{"formula": "MnCr2Se4", "sg": "C2/m", "xc": "GW (G₀W₀@r2SCAN)", "computed lowest direct bandgap [eV]": 1.45, "bandgap calculated with spin–orbit coupling (SOC) [eV]": 1.35, "Z_VBM": 0.73, "quasi-particle pole strength at the conduction band bottom": 0.69}
{"formula": "Ti₃Br₇Cl", "sg": "Cm", "xc": "r2SCAN+U+rVV10", "computed lowest direct bandgap [eV]": 0.64}